Calculated properties

Compound; Symmetry; System; Theory; Remark; Result
Tl6IrO12 (thallium iridium oxide); R-3, No. 148; (10-11) slab; r2SCAN; -; surface energy γ 0.72 J/m^2
LaSc3InN5 (lanthanum scandium indium nitride); P1, No. 1; -; r2SCAN; -; mean atomic volume 14.3 Å³ per atom
Ge1 O4 Sn1; P2/c, No. 13; -; PET-MAD, harmonic, on a structure that the potential relaxed and DFT didn't; -; "lowest Γ-point optical phonon frequency from a machine-learned potential (negative if imaginary) 155 cm⁻¹; ω_max(Γ) (MLIP, no LO-TO splitting) 785 cm⁻¹; MLIP-predicted frequency of the softest cell-doubling mode (negative for an unstable mode) 96 cm⁻¹; imaginary soft-mode frequency from an ML potential (most negative value, 0 if none) 0 cm⁻¹; MLIP maximum phonon frequency 799 cm⁻¹; average phonon frequency from a machine-learning interatomic potential 416 cm⁻¹"
Fr4Sr3CaBi4 intermetallic; Pm, No. 6; (011) slab; r²SCAN+rVV10; -; surface energy γ 0.42 J/m^2
Fe8Ge (iron germanide); I4/mmm, No. 139; -; r2SCAN; -; "maximum local magnetic moment 2.82 Bohr magnetons; saturation magnetisation μ_0M_s 2.28 T; absolute value of the spin polarization at E_F 51 %; E(lowest non-FM order) − E(FM) 87 meV per magnetic atom"
ZrTaB2 (zirconium tantalum boride); Pmn21, No. 31; spin-restricted; r2SCAN; -; ΔH_f -0.81 eV per atom
Hg3IrO6; C2/c; -; r2SCAN; -; ΔH_f -0.43 eV per atom
Zr4PtSi4; C2/m; -; phonons alone in r²SCAN, at 300 K; -; electronic mean free path ℓ at T = 300 K calculated with r²SCAN 5.1 nm
CuMgCrTe3 (copper magnesium chromium telluride); P63mc, No. 186; -; r²SCAN+rVV10; -; mean atomic volume 24.3 Å³ per atom
FeSc2TaS6 (iron scandium tantalum sulfide); P-31m, No. 162; -; HSE06+D3; -; ΔH_f -1.57 eV per atom
CaAgCoF6; C2/c; -; r²SCAN+U; the magnetic order is undecided; "maximum local magnetic moment 3.14 Bohr magnetons; saturation magnetisation μ_0M_s 0.00 T; E(lowest non-FM order) − E(FM) 0.0 meV per magnetic atom"
iron monoaluminide(101) slab; P4/mmm, No. 123; -; r2SCAN; -; surface energy γ 1.80 J/m^2